Task: estimate the DFT-LDA result for a v_Co (q = 0) center in Fe3Co (Cmmm) (32 atoms/cell).
Answer: average DOS within approximately ±0.4 eV of the Fermi level 0.696 states/eV per atom, spin polarisation near the Fermi level -27.36 %, net spin magnetisation per cell 74.62 μ_B and maximum local spin moment 2.759 μ_B

Task: estimate the optB88-vdW result for the (001) surface of V2Pt (Fmmm) (17.6 Å film).
Answer: work function 4.56 eV

Task: estimate the hybrid DFT (HSE06) result for a Sb_Ru (q = 0) center in skutterudite NdRu4Sb12 (34 atoms/cell) (remark: doubtful: the run may have ended in a false, metastable or unconverged electronic or spin state).
Answer: average DOS within approximately ±0.4 eV of the Fermi level 0.195 states/eV per atom, spin polarisation near the Fermi level 22.97 %, net spin magnetisation per cell 2.229 μ_B and maximum local spin moment 1.079 μ_B

Q: What does HISS give for Ag4Al(110) surface (I4/m) (4.5 Å thick layer)?
A: The calculated bandgap energy is 0.00 eV.

Task: estimate the DFT (r2SCAN) result for a neutral Sn vacancy in HfSnO4 (I-4m2) (30-atom cell).
Answer: net spin magnetisation per cell 4 μ_B and maximum local spin moment 0.645 μ_B

Task: estimate the DFT (r2SCAN) result for Pd4MgAl3 (Im-3m).
Answer: E_form -0.88 eV per atom

Task: estimate the DFT (PBEsol) result for MnFe3Co2 (Cmmm).
Answer: longitudinal wave velocity of the polycrystalline aggregate 6.550 km s⁻¹, transverse wave speed c_T in a polycrystalline solid 3.552 km s⁻¹ and Debye temperature Θ_D from the average sound velocity 530.9 K

Task: estimate the HSEsol result for BaNiSiGe (Pm).
Answer: calculated bandgap energy 0.00 eV

Task: estimate the DFT (r2SCAN) result for the (110) surface of SrGeN2 (I-42d) (4.0 Å film).
Answer: ionization potential (IP) 3.84 eV

Task: estimate the DFT (PBEsol) result for a Cu_Zn center in MgTl2ZnF6 (Fm-3m) (on 1 of 4 sublattice sites).
Answer: net spin magnetisation per cell 1 μ_B and maximum local spin moment 0.760 μ_B

Task: estimate the hybrid DFT (HSE06) result for ordered ScP0.5As0.5(11-20) surface (R-3m) (3.8 Å thick layer) (remark: doubtful: it includes the strain energy of another functional's geometry).
Answer: γ_surf 1.25 J m⁻²

Task: estimate the rMS-RPBEl result for a Mo_Sb center in double perovskite Ba2YSbO6 (Fm-3m) (on 1 of 4 sublattice sites).
Answer: calculated largest energy gap near the Fermi level 2.630 eV and calculated energy gap between occupied and unoccupied states 0.000 eV

Q: What does HSE12s give for Ca3Mg2In3(010) surface (Immm) (4.9 Å thick layer) (remark: doubtful: it includes the strain energy of another functional's geometry)?
A: The γ_surf is 0.48 J m⁻².

Task: estimate the DFT (PBEsol) result for Ba2Ag (P-3m1).
Answer: lowest ω_opt(Γ) (< 0 if imaginary) 56.77 1/cm

Task: estimate the HISS result for Sc4Pt2AgZn (R-3m).
Answer: calculated bandgap energy 0.00 eV

Q: What does DFT (r2SCAN) give for P substituting for S (5-fold site) in MnSbS2Cl (Pnma) (1 in 16) (remark: not the ground state)?
A: The net spin magnetisation per cell is 39 μ_B and the maximum local spin moment is 4.480 μ_B.

Task: estimate the r2SCAN+SOC result for a Ti_Y center in YCo2Ga2 (Cmme) (on 1 of 6 sublattice sites).
Answer: average DOS within approximately ±0.4 eV of the Fermi level 0.673 states/eV per atom

Task: estimate the PET-MAD-S 1.6 (machine-learned potential) result for a Rh_Au (q = 0) center (next to 6 Rh and 8 Zn) in Rh2Au3Zn4 (P-3m1) (36-site supercell, all Δμ = 0 relative to the elemental phases).
Answer: formation energy -0.62 eV

Task: estimate the PET-OMat-S (machine-learned potential) result for a v_Ag (q = 0) center (site 1 of 3) in Ag6Zn6Sn (C2/m) (26-site supercell, all Δμ = 0 relative to the elemental phases).
Answer: formation energy 0.52 eV

Task: estimate the r2SCAN+D3(BJ)-ATM result for ScHfTaO6 (P4_2nm).
Answer: atomic volume 12.0 Å³/atom

Q: What does DFT (r2SCAN) give for a W_Pt center in A15 V3Pt (on 1 of 8 sublattice sites)?
A: The average DOS within approximately ±0.4 eV of the Fermi level is 1.026 states/eV per atom.

Q: What does r2SCAN+D3(BJ) give for In substituting for Cd in MgCdI4 (R-3m) (1 in 4) (remark: doubtful: the moment doesn't fit the electron count, so bands are partly filled on this k-mesh)?
A: The calculated largest energy gap near the Fermi level is 1.193 eV and the calculated energy gap between occupied and unoccupied states is 0.000 eV.

Q: What does hybrid DFT (HSE06) give for Pd3AgTe(010) surface (P2_1/m) (4.7 Å thick layer)?
A: The work function is 4.45 eV.

Q: What does DFT (r2SCAN) give for a v_Ca (q = 0) center in Ca3AuAl3Ge2 (P31m) (27 atoms/cell)?
A: The mean outward relaxation of the nearest neighbours around the defect is -0.051 Å and the displacement d_max of the most displaced host atom is 0.153 Å.